First-principles data

the reaction Ir(C2H4)2(Cp)* → Ir(C2H4)2* + (Cp)* on Ir(211) precovered with 7.7 O per nm², 1.82 nm² cell
functional: rev-vdW-DF2
remark: the barrier may be too high, as the path starts above the reactants' lowest state; a lower path may have been missed; DFT didn't follow the whole path
TS Ir···C distance (bond cleavage): 2.17 angstrom
imaginary frequency of the transition state (magnitude, rigid slab): 63 cm-1
q_ads(TS), net Bader charge: 0.90 e
zero-point energy contribution to the forward activation barrier: -0.04 eV